Simulation summary

When the (Sc_{Hf} + N_{O}) complex in ferroelectric orthorhombic hafnium oxide (q = +3, 3-coordinate O site, point group C1) is calculated with PBEsol at r²SCAN's lattice, the ⟨d(N–O)⟩ over 2 O neighbors of the defect N is 1.360 Å. When the (Zn_{Sn} + N_{O}) complex in tetragonal rutile tin dioxide (q = +3, point group C1) is calculated with PBEsol at r²SCAN's lattice, the ⟨d(N–O)⟩ over 2 O neighbors of the defect N is 1.271 Å.